Computed values

* Ga6PAs5(010) slab (space group Cm, No. 8), 6.0 Å thick layer: r²SCAN electron affinity 4.78 eV
* ScHfRhCo(110) slab (space group F-43m, No. 216), 4.5 Å thick layer: HSE06 net moment 0.16 μB per atom